Simulation summary

r²SCAN run on SrSeO3 in Pnma, (010) surface, ending in O over SrSeO, from the bulk band edges finished: EA = 2.31 eV
HSE06 run on orthorhombic La1 O7 Ta1 Y2 in Cmcm, no. 63, (001) slab, terminated by 2 O, with LaTa beneath, from the bulk band edges finished: EA = 1.13 eV